r²SCAN predicts that MnReNi4In2 [P4/mmm, tetragonal] (remark: doubtful: it includes the strain energy of another functional's geometry) has a ΔH_mix relative to MnNi2In (Fm-3m) and ReNi2In (Fm-3m) of -21.32 meV/atom.